Computed values

HSE06 gives strontium carbonate (SrCO3) [No. 155] a calculated band gap E_g of 6.38 eV.